Calculated properties

With BEEF-vdW, we obtain for a neutral Ni vacancy defect (Vac_Ni) in NiMgSi in I4/mmm, #139 (relative to the pure elements, supercell of 30 atoms) (remark: doubtful: it includes the strain energy of another functional's geometry) a formation energy E_f of 1.24 eV.
With DFT-PBEsol, we obtain for a neutral Se-on-S antisite (site 5 of 5) in MgZn5S5Se in P3m1 (48-atom cell, from the pure elements) a formation energy E_f of 0.34 eV.
With DFT-r2SCAN, we obtain for a neutral Pt vacancy (site 2 of 4) in HfPt9Sn2 in P4/mmm (24-atom cell, from the pure elements) a formation energy E_f of 0.54 eV.
Calculations on a neutral Si-on-Mn antisite (next to 9 Mn and 3 Si) in Mn5Si in P-62m (36-atom cell, Mn-rich) with PET-OMat-S (machine-learned potential) yield a formation energy E_f of 1.02 eV.
With DFT-r2SCAN, we obtain for neutral antisite Mg on the Cd sublattice (Mg_Cd) (site 1 of 5) in Cd5Mg2STe6 in Cm, #8 (relative to the pure elements, supercell of 28 atoms) a formation energy E_f of -1.24 eV.
With DFT-PBEsol, we obtain for a neutral H interstitial in La8As3PS4 in R-3m (32-atom cell, from the pure elements) a formation energy E_f of 0.14 eV.
With DFT-PBEsol, we obtain for a neutral C vacancy defect (Vac_C) in MoNb4CN4 in P3m1, #156 (relative to the pure elements, supercell of 40 atoms) a formation energy E_f of 2.89 eV.
Calculations on a neutral N vacancy defect (Vac_N) (next to 3 Hf and 3 Zr) in MoZrHfN3 in P6_3mc, #186 (relative to the pure elements, supercell of 48 atoms) with DFT-HSE06 (remark: doubtful: it includes the strain energy of another functional's geometry) yield a formation energy E_f of 3.66 eV.
With MACE-MPA-0 (machine-learned potential), we obtain for a neutral Ag vacancy defect (Vac_Ag) (site 2 of 2) in AlMnAg2S4 in I-4, #82 (relative to the pure elements, supercell of 32 atoms) a formation energy E_f of 0.82 eV.
Calculations on a neutral Se self-interstitial (Se_i) in ScKSe2 in R-3m, #166 (relative to the pure elements, supercell of 28 atoms) with DFT-PBEsol yield a formation energy E_f of 1.73 eV.
Calculations on a neutral Al vacancy defect (Vac_Al) (3-fold site) in Al2In3N3As2 in Cm, #8 (relative to the pure elements, supercell of 30 atoms) with PET-MAD-S 1.6 (machine-learned potential) yield a formation energy E_f of 4.56 eV.
With DFT-r2SCAN, we obtain for neutral antisite Ga on the Zn sublattice (Ga_Zn) in GaZnNO in Pmc2_1, #26 (relative to the pure elements, supercell of 32 atoms) a formation energy E_f of 0.65 eV.
Calculations on a neutral In vacancy defect (Vac_In) (12-fold site) in In5AuSc in P4/mmm, #123 (relative to the pure elements, supercell of 28 atoms) with MACE-MPA-0 (machine-learned potential) (remark: doubtful: it relaxed to a cell whose proportions differ from the given one's by over 8%) yield a formation energy E_f of 0.56 eV.
Calculations on a neutral O vacancy defect (Vac_O) (4-fold site) in ZrBi2CaO6 in R3, #146 (relative to the pure elements, supercell of 30 atoms) with DFT-r2SCAN yield a formation energy E_f of 4.33 eV.
With N12, we obtain for a neutral Se vacancy (site 1 of 7) in TiPt4S3Se7 in P3m1 (45-atom cell, from the pure elements) (remark: doubtful: it includes the strain energy of another functional's geometry) a formation energy E_f of 1.45 eV.
With MACE-MPA-0 (machine-learned potential), we obtain for a neutral Al vacancy defect (Vac_Al) (next to 1 As and 3 P) in ordered In0.25Al0.75P0.75As0.25 in C2, #5 (relative to the pure elements, supercell of 48 atoms) a formation energy E_f of 2.87 eV.
With PBEsol+D3(BJ), we obtain for a neutral Se self-interstitial (Se_i) in In2MgSe4 in Fd-3m, #227 (relative to the pure elements, supercell of 28 atoms) (remark: doubtful: it includes the strain energy of another functional's geometry) a formation energy E_f of 0.80 eV.
With MS2, we obtain for a neutral Ga vacancy defect (Vac_Ga) (site 2 of 2) in ordered In0.25Ga0.5Al0.25P in P1, #1 (relative to the pure elements, supercell of 48 atoms) (remark: doubtful: it includes the strain energy of another functional's geometry) a formation energy E_f of 4.87 eV.
With PET-OMat-S (machine-learned potential), we obtain for neutral antisite Zn on the Cd sublattice (Zn_Cd) in Zn2CdSeTe2 in I-4m2, #119 (relative to the pure elements, supercell of 30 atoms) a formation energy E_f of -0.07 eV.
Calculations on a neutral Ga vacancy (8-fold site) in Ca2Pt4AgGa3 in P-4m2 (30-atom cell, from the pure elements) with r2SCAN+SOC yield a formation energy E_f of 1.58 eV.
Calculations on a neutral Zn vacancy in MgZn3Se4 in P-43m (32-atom cell, from the pure elements) with DFT-r2SCAN yield a formation energy E_f of 3.99 eV.
Calculations on a neutral Te-on-Ga antisite in In2GaTe2Se in I4mm (30-atom cell, from the pure elements) with DFT-r2SCAN yield a formation energy E_f of 0.77 eV.
Calculations on a neutral Hf vacancy defect (Vac_Hf) (site 1 of 2) in Hf4In2ScN7 in C2/m, #12 (relative to the pure elements, supercell of 28 atoms) with GAM (remark: doubtful: it includes the strain energy of another functional's geometry) yield a formation energy E_f of 1.19 eV.
Calculations on a neutral Ba vacancy defect (Vac_Ba) in In2Zn3Ba2 in C2/m, #12 (relative to the pure elements, supercell of 28 atoms) with DFT-HSE06 (remark: doubtful: it includes the strain energy of another functional's geometry) yield a formation energy E_f of 2.39 eV.